Calculated properties

reaction Ru(C2H5)Cp(CO)2* → RuCp(CO)2* + C2H5* on Ru(0001) | r2SCAN+rVV10//rev-vdW-DF2 (remark: the same calculation in rev-vdW-DF2 missed its lab check) | activation energy from the adsorbed reactant: 0.40 eV | apparent activation energy relative to the gas-phase reactant: -2.91 eV
reaction Mo(PhEt)2* → Mo(cyclo[C(CHCH3)CHCHCHCHCH])(PhEt)* + H* on Mo(110), PhEt: ethylbenzene | RPBE//rev-vdW-DF2 (remark: the reactant is unbound in this method, so this means little) | activation energy from the adsorbed reactant: 0.46 eV